Task: estimate the PBE result for Si6CSn5 in Cm (+2.4% uniaxial strain along [100], other dimensions held).
Answer: electronic density of states near the Fermi level (within about 0.4 eV) 0.392 states/eV per atom, strain energy E$_{s}$ 2.190 meV atom⁻¹ and uniaxial stress (tension positive) 1.400 GPa

Task: estimate the GFN1-xTB (tight binding) result for hexagonal TaMo$_{3}$S$_{8}$ in P$\bar{6}$m2, no. 187.
Answer: electronic density of states near the Fermi level (within about 0.4 eV) 0.218 states/eV per atom, Voigt–Reuss–Hill shear modulus 23.69 GPa, isotropic Young's modulus in the Voigt–Reuss–Hill (VRH) scheme 62.22 GPa, C11 149.5 GPa, C12 46.34 GPa and C13 12.66 GPa

Task: estimate the vdW-DF2 result for KIr4O8 in I4/m (+2% uniaxial strain along [001], other dimensions held) (remark: doubtful: the average over energy may be far from the value at the Fermi level itself, and can even change the other way).
Answer: electronic density of states near the Fermi level (within about 0.4 eV) 0.553 states/eV per atom

Q: What does LDA give for tetragonal ScCd$_{2}$ in I4$_{1}$/amd, no. 141?
A: The electronic density of states near the Fermi level (within about 0.4 eV) is 0.847 states/eV per atom.

Task: estimate the r2SCAN+D3(BJ) result for orthorhombic Ta$_{2}$VMoS$_{8}$ in Pmm2, no. 25.
Answer: electronic density of states near the Fermi level (within about 0.4 eV) 0.509 states/eV per atom

Q: What does TPSS give for trigonal Zr$_{10}$AlIn$_{6}$Sn in P$\bar{3}$1m, no. 162?
A: The electronic density of states near the Fermi level (within about 0.4 eV) is 0.974 states/eV per atom.

Task: estimate the PBEsol result for orthorhombic Fe$_{2}$GaO$_{4}$ in Imma, no. 74 (-0.5% biaxial strain in the (100) plane) (remark: doubtful).
Answer: electronic density of states near the Fermi level (within about 0.4 eV) 0.529 states/eV per atom and spin polarization ratio near the Fermi energy 12.82 %

Task: estimate the vdW-DF-cx result for tetragonal ZrMn$_{4}$Al$_{8}$ in I4/mmm, no. 139.
Answer: electronic density of states near the Fermi level (within about 0.4 eV) 0.670 states/eV per atom

Q: What does RPBE give for monoclinic MnFe$_{3}$ in C2/m, no. 12 (+4.5% uniaxial strain along [001], other dimensions held)?
A: The electronic density of states near the Fermi level (within about 0.4 eV) is 1.161 states/eV per atom and the maximum atom-resolved spin moment is 2.248 Bohr magnetons.

Q: What does PBEsol give for orthorhombic ZrWGe$_{2}$ in Pmmn, no. 59?
A: The electronic density of states near the Fermi level (within about 0.4 eV) is 0.518 states/eV per atom.

Q: What does PBEsol give for monoclinic Nb$_{6}$CP$_{5}$ in P2/m, no. 10 (at 3 GPa)?
A: The electronic density of states near the Fermi level (within about 0.4 eV) is 0.568 states/eV per atom.

Task: estimate the PBE result for tetragonal Fe in I4/mmm, no. 139 (-1% biaxial strain in the (001) plane).
Answer: electronic density of states near the Fermi level (within about 0.4 eV) 1.203 states/eV per atom, maximum atom-resolved spin moment 1.589 Bohr magnetons, strain energy E$_{s}$ 3.455 meV atom⁻¹ and half-trace of the in-plane stress tensor (compression negative) -5.068 GPa
As measured, unstrained Fe (fcc, Fm-3m) has an ordered moment of 0.7 μB (for Fe, metastable fcc phase).

Task: estimate the PBE+D3(BJ) result for orthorhombic VW$_{2}$NbS$_{8}$ in Pmm2, no. 25.
Answer: electronic density of states near the Fermi level (within about 0.4 eV) 0.308 states/eV per atom and spin polarization ratio near the Fermi energy -14.15 %

Q: What does PBE give for monoclinic HfZr$_{2}$N$_{3}$ in P2/m, no. 10 (+0.75% biaxial strain in the (001) plane)?
A: The electronic density of states near the Fermi level (within about 0.4 eV) is 0.329 states/eV per atom, the strain energy E$_{s}$ is 1.846 meV atom⁻¹ and the half-trace of the in-plane stress tensor (compression negative) is 3.202 GPa.

Task: estimate the PBEsol result for monoclinic Be$_{2}$PdZnAl$_{2}$ in Pm, no. 6.
Answer: electronic density of states near the Fermi level (within about 0.4 eV) 0.310 states/eV per atom

Q: What does PBE give for Au2HgIn in P-6m2 (at 0.5 GPa)?
A: The electronic density of states near the Fermi level (within about 0.4 eV) is 0.374 states/eV per atom.